1. atomic F adsorbed on hydroxylated α-Al2O3(1-102), with 4.1 terminal OH and 4.1 bridging OH per nm², coverage 0.82 per nm²: r2SCAN+rVV10 (remark: a bond of the surface opens) E_def,surf 2.64 eV, interaction energy of the deformed adsorbate and surface -5.98 eV, E_ads,nl (nonlocal dispersion part of the adsorption energy) -0.09 eV, adsorption ΔZPE 0.06 eV, highest adsorbate harmonic frequency 670 1/cm
2. NEt3 adsorbed on dried amorphous SiO2, with strained, exposed Si and 1.4 free OH per nm², coverage 0.69 per nm², intact: r2SCAN+rVV10 (remark: one small patch, and a learned potential made the glass; the surface is metastable, as it has a lower form) E_def,surf 1.32 eV, adsorbate contribution to the deformation energy 0.46 eV, interaction energy of the deformed adsorbate and surface -3.61 eV, E_ads,nl (nonlocal dispersion part of the adsorption energy) -0.52 eV
3. AlEt3 adsorbed on Ir(111), with a quarter layer of O in fcc hollows (2×2), coverage 0.98 per nm², intact: r2SCAN+rVV10 (remark: at best metastable, as a reacted form is lower in r2SCAN+rVV10) E_def,surf 0.16 eV, adsorbate contribution to the deformation energy 0.69 eV, interaction energy of the deformed adsorbate and surface -3.24 eV, E_ads,nl (nonlocal dispersion part of the adsorption energy) -0.88 eV
4. hexafluorobutadiene adsorbed on bare TiN(100), coverage 0.86 per nm², intact: r2SCAN+rVV10 (remark: partly dissociated, with a bond stretched by over 18%; at best metastable, as a reacted form is lower in r2SCAN+rVV10) E_def,surf 0.81 eV, adsorbate contribution to the deformation energy 5.37 eV, interaction energy of the deformed adsorbate and surface -8.74 eV, E_ads,nl (nonlocal dispersion part of the adsorption energy) -0.52 eV